Simulation summary

cadmium monosulfide (P63mc, hexagonal) / DFT (PBEsol) (remark: doubtful) / low-frequency dielectric constant 9.8 [experiment: CdS (wurtzite, P63mc): static permittivity = 8.7 (298 K, clamped)]
CuMo7 (P4/mmm, tetragonal) / r2SCAN meta-GGA / computed VBM–CBM gap 0.00 eV